1. orthorhombic Al4Ni2TaTi in Pmm2: optB86b-vdW density of states within about 0.4 eV of the Fermi level 0.730 states/eV per atom
2. tetragonal K3NO3 in I4cm, Cl_O defect (6-fold site), 1/12 substitution: PBEsol substitution energy -1.01 eV
3. (010) monoclinic VTa2O6 surface in C2/m, 7.4 Å thick layer: HSE06 (remark: doubtful: two programs disagree under PBEsol) net magnetic moment 0.33 μB/atom
4. rhombohedral Na3Cs3As2 in R-3m, V_Cs⁰ defect (13-fold site), 32 atoms per supercell: r2SCAN+D3(BJ) theoretical widest gap near the Fermi level 0.661 eV, theoretical gap between filled and empty levels 0.000 eV